| crystal | system | functional | remark | result |
|---|---|---|---|---|
| gaseous HOCH2CH2OH | name: ethylene glycol | G0W0@ωB97X-D3(BJ)//ωB97X-D3(BJ) | - | binding energy of occupied level 1 (counted from the highest, with levels of like energy grouped) 10.8 eV; binding energy of occupied level 2 (counted from the highest, with levels of like energy grouped) 11.4 eV; binding energy of occupied level 3 (counted from the highest, with levels of like energy grouped) 12.5 eV; binding energy of occupied level 4 (counted from the highest, with levels of like energy grouped) 13.3 eV; binding energy of occupied level 5 (counted from the highest, with levels of like energy grouped) 14.6 eV; binding energy of occupied level 6 (counted from the highest, with levels of like energy grouped) 15.2 eV |
| gaseous WCl5(NEtMe) | name: pentachloro(ethylmethylamido)tungsten | G0W0@ωB97X-D3(BJ)//ωB97X-D3(BJ) | not checked against measurements | binding energy of occupied level 1 (counted from the highest, with levels of like energy grouped) 9.9 eV; binding energy of occupied level 2 (counted from the highest, with levels of like energy grouped) 10.6 eV; binding energy of occupied level 3 (counted from the highest, with levels of like energy grouped) 11.2 eV; binding energy of occupied level 4 (counted from the highest, with levels of like energy grouped) 11.3 eV; binding energy of occupied level 5 (counted from the highest, with levels of like energy grouped) 12.4 eV; binding energy of occupied level 6 (counted from the highest, with levels of like energy grouped) 12.8 eV |
| gaseous YI3 | name: yttrium triiodide | G0W0@ωB97X-D3(BJ)//ωB97X-D3(BJ) | not checked against measurements | binding energy of occupied level 1 (counted from the highest, with levels of like energy grouped) 9.7 eV; binding energy of occupied level 2 (counted from the highest, with levels of like energy grouped) 10.2 eV; binding energy of occupied level 3 (counted from the highest, with levels of like energy grouped) 10.8 eV; binding energy of occupied level 4 (counted from the highest, with levels of like energy grouped) 11.4 eV; binding energy of occupied level 5 (counted from the highest, with levels of like energy grouped) 20.6 eV; binding energy of occupied level 6 (counted from the highest, with levels of like energy grouped) 34.0 eV |
| gaseous MoO2Cl2(NMe3) | name: dichlorodioxo(trimethylamine)molybdenum | G0W0@ωB97X-D3(BJ)//ωB97X-D3(BJ) | not checked against measurements | binding energy of occupied level 1 (counted from the highest, with levels of like energy grouped) 10.7 eV; binding energy of occupied level 2 (counted from the highest, with levels of like energy grouped) 10.8 eV; binding energy of occupied level 3 (counted from the highest, with levels of like energy grouped) 11.1 eV; binding energy of occupied level 4 (counted from the highest, with levels of like energy grouped) 11.5 eV; binding energy of occupied level 5 (counted from the highest, with levels of like energy grouped) 11.7 eV; binding energy of occupied level 6 (counted from the highest, with levels of like energy grouped) 11.9 eV |
| gaseous ZrCpBr | name: bromo(cyclopentadienyl)zirconium | G0W0@ωB97X-D3(BJ)//ωB97X-D3(BJ) | not checked against measurements | binding energy of occupied level 1 (counted from the highest, with levels of like energy grouped) 6.4 eV; binding energy of occupied level 2 (counted from the highest, with levels of like energy grouped) 6.8 eV; binding energy of occupied level 3 (counted from the highest, with levels of like energy grouped) 9.5 eV; binding energy of occupied level 4 (counted from the highest, with levels of like energy grouped) 10.2 eV; binding energy of occupied level 5 (counted from the highest, with levels of like energy grouped) 10.8 eV; binding energy of occupied level 6 (counted from the highest, with levels of like energy grouped) 13.7 eV |
| gaseous Mo(CO)(N2) | name: carbonyl(dinitrogen)molybdenum | G0W0@ωB97X-D3(BJ)//ωB97X-D3(BJ) | not checked against measurements; a ground state's spin is unsure | binding energy of occupied level 1 (counted from the highest, with levels of like energy grouped) 6.2 eV; binding energy of occupied level 2 (counted from the highest, with levels of like energy grouped) 7.2 eV; binding energy of occupied level 3 (counted from the highest, with levels of like energy grouped) 7.5 eV; binding energy of occupied level 4 (counted from the highest, with levels of like energy grouped) 7.7 eV; binding energy of occupied level 5 (counted from the highest, with levels of like energy grouped) 8.1 eV; binding energy of occupied level 6 (counted from the highest, with levels of like energy grouped) 13.9 eV |
| gaseous B(NMe2)2 | name: bis(dimethylamido)boron | G0W0@ωB97X-D3(BJ)//ωB97X-D3(BJ) | not checked against measurements | binding energy of occupied level 1 (counted from the highest, with levels of like energy grouped) 6.8 eV; binding energy of occupied level 2 (counted from the highest, with levels of like energy grouped) 8.5 eV; binding energy of occupied level 3 (counted from the highest, with levels of like energy grouped) 8.8 eV; binding energy of occupied level 4 (counted from the highest, with levels of like energy grouped) 9.8 eV; binding energy of occupied level 5 (counted from the highest, with levels of like energy grouped) 10.0 eV; binding energy of occupied level 6 (counted from the highest, with levels of like energy grouped) 12.8 eV |
| gaseous RuCp(dmpd) | name: (cyclopentadienyl)(2,4-dimethylpentadienyl)ruthenium | G0W0@ωB97X-D3(BJ)//ωB97X-D3(BJ) | not checked against measurements | binding energy of occupied level 1 (counted from the highest, with levels of like energy grouped) 7.2 eV; binding energy of occupied level 2 (counted from the highest, with levels of like energy grouped) 7.3 eV; binding energy of occupied level 3 (counted from the highest, with levels of like energy grouped) 8.0 eV; binding energy of occupied level 4 (counted from the highest, with levels of like energy grouped) 8.2 eV; binding energy of occupied level 5 (counted from the highest, with levels of like energy grouped) 8.5 eV; binding energy of occupied level 6 (counted from the highest, with levels of like energy grouped) 9.7 eV |
| gaseous MgCp | name: (cyclopentadienyl)magnesium | G0W0@ωB97X-D3(BJ)//ωB97X-D3(BJ) | not checked against measurements | binding energy of occupied level 1 (counted from the highest, with levels of like energy grouped) 6.9 eV; binding energy of occupied level 2 (counted from the highest, with levels of like energy grouped) 8.8 eV; binding energy of occupied level 3 (counted from the highest, with levels of like energy grouped) 13.0 eV; binding energy of occupied level 4 (counted from the highest, with levels of like energy grouped) 13.5 eV; binding energy of occupied level 5 (counted from the highest, with levels of like energy grouped) 13.7 eV; binding energy of occupied level 6 (counted from the highest, with levels of like energy grouped) 17.5 eV |
| gaseous Ru(chd)(CO) | name: carbonyl(1,3-cyclohexadiene)ruthenium | G0W0@ωB97X-D3(BJ)//ωB97X-D3(BJ) | not checked against measurements | binding energy of occupied level 1 (counted from the highest, with levels of like energy grouped) 7.6 eV; binding energy of occupied level 2 (counted from the highest, with levels of like energy grouped) 7.7 eV; binding energy of occupied level 3 (counted from the highest, with levels of like energy grouped) 8.1 eV; binding energy of occupied level 4 (counted from the highest, with levels of like energy grouped) 8.6 eV; binding energy of occupied level 5 (counted from the highest, with levels of like energy grouped) 9.5 eV; binding energy of occupied level 6 (counted from the highest, with levels of like energy grouped) 11.1 eV |
| gaseous CoCp(OH2) | name: aqua(cyclopentadienyl)cobalt | G0W0@ωB97X-D3(BJ)//ωB97X-D3(BJ) | not checked against measurements | binding energy of occupied level 1 (counted from the highest, with levels of like energy grouped) 6.0 eV; binding energy of occupied level 2 (counted from the highest, with levels of like energy grouped) 6.7 eV; binding energy of occupied level 3 (counted from the highest, with levels of like energy grouped) 6.7 eV; binding energy of occupied level 4 (counted from the highest, with levels of like energy grouped) 7.5 eV; binding energy of occupied level 5 (counted from the highest, with levels of like energy grouped) 7.9 eV; binding energy of occupied level 6 (counted from the highest, with levels of like energy grouped) 8.1 eV |
| gaseous MoF3 | name: molybdenum trifluoride | G0W0@ωB97X-D3(BJ)//ωB97X-D3(BJ) | not checked against measurements | binding energy of occupied level 1 (counted from the highest, with levels of like energy grouped) 9.9 eV; binding energy of occupied level 2 (counted from the highest, with levels of like energy grouped) 10.1 eV; binding energy of occupied level 3 (counted from the highest, with levels of like energy grouped) 15.1 eV; binding energy of occupied level 4 (counted from the highest, with levels of like energy grouped) 15.4 eV; binding energy of occupied level 5 (counted from the highest, with levels of like energy grouped) 16.2 eV; binding energy of occupied level 6 (counted from the highest, with levels of like energy grouped) 16.5 eV |
| gaseous TiF(NH3) | name: amminefluorotitanium | G0W0@ωB97X-D3(BJ)//ωB97X-D3(BJ) | not checked against measurements; a ground state's spin is unsure | binding energy of occupied level 1 (counted from the highest, with levels of like energy grouped) 5.7 eV; binding energy of occupied level 2 (counted from the highest, with levels of like energy grouped) 5.9 eV; binding energy of occupied level 3 (counted from the highest, with levels of like energy grouped) 12.2 eV; binding energy of occupied level 4 (counted from the highest, with levels of like energy grouped) 12.5 eV; binding energy of occupied level 5 (counted from the highest, with levels of like energy grouped) 14.0 eV; binding energy of occupied level 6 (counted from the highest, with levels of like energy grouped) 18.6 eV |
| gaseous AsMe2(OtBu) | name: (tert-butoxy)dimethylarsine | G0W0@ωB97X-D3(BJ)//ωB97X-D3(BJ) | - | binding energy of occupied level 1 (counted from the highest, with levels of like energy grouped) 8.7 eV; binding energy of occupied level 2 (counted from the highest, with levels of like energy grouped) 9.7 eV; binding energy of occupied level 3 (counted from the highest, with levels of like energy grouped) 11.0 eV; binding energy of occupied level 4 (counted from the highest, with levels of like energy grouped) 11.5 eV; binding energy of occupied level 5 (counted from the highest, with levels of like energy grouped) 12.5 eV; binding energy of occupied level 6 (counted from the highest, with levels of like energy grouped) 12.8 eV |
| gaseous ZnFI | name: fluoroiodozinc | G0W0@ωB97X-D3(BJ)//ωB97X-D3(BJ) | - | binding energy of occupied level 1 (counted from the highest, with levels of like energy grouped) 10.5 eV |
| gaseous n-C3F7I | name: heptafluoro-1-iodopropane | G0W0@ωB97X-D3(BJ)//ωB97X-D3(BJ) | - | binding energy of occupied level 1 (counted from the highest, with levels of like energy grouped) 10.7 eV; binding energy of occupied level 2 (counted from the highest, with levels of like energy grouped) 12.6 eV; binding energy of occupied level 3 (counted from the highest, with levels of like energy grouped) 14.5 eV; binding energy of occupied level 4 (counted from the highest, with levels of like energy grouped) 15.6 eV; binding energy of occupied level 5 (counted from the highest, with levels of like energy grouped) 16.0 eV; binding energy of occupied level 6 (counted from the highest, with levels of like energy grouped) 16.5 eV |